Calculated properties

Cd5ZnSe6 (space group #12) was studied in DFT-r2SCAN, where its d_avg (Se site to first-shell neighbours) equals 2.804 Å.
ordered W0.25Mo0.75Se3 (space group #6) was studied in rVV10, where its d_avg (Se site to first-shell neighbours) equals 2.444 Å.
Within DFT (LDA), PbGeSe3 (space group Cm) is found to have a d_avg (Se site to first-shell neighbours) of 2.575 Å.
InAlSe3 (space group Cm) was studied in PBE+D3(BJ), where its d_avg (Se site to first-shell neighbours) equals 2.551 Å.
Within DFT-PBE, SnPSe3 (space group P21/c) is found to have a d_avg (Se site to first-shell neighbours) of 2.218 Å.
Within DFT-PBEsol, SrC2N2Se2 (space group #15) is found to have a d_avg (Se site to first-shell neighbours) of 1.780 Å.
AlGaP2Se8 (space group #5) was studied in DFT-PBEsol, where its d_avg (Se site to first-shell neighbours) equals 2.234 Å.
Within DFT-r2SCAN, HfSnSe4 (space group #8) is found to have a d_avg (Se site to first-shell neighbours) of 2.716 Å.
TaVSe5 (space group P2/m) was studied in DFT-PBEsol, where its d_avg (Se site to first-shell neighbours) equals 2.459 Å.
LiNbSe3 (space group C2/m) was studied in DFT-PBEsol, where its d_avg (Se site to first-shell neighbours) equals 2.598 Å.
Within rev-vdW-DF2, MnPSe3 (space group #5) is found to have a d_avg (Se site to first-shell neighbours) of 2.432 Å.
AuAsP2Se7 (space group #5) was studied in DFT-PBEsol, where its d_avg (Se site to first-shell neighbours) equals 2.242 Å.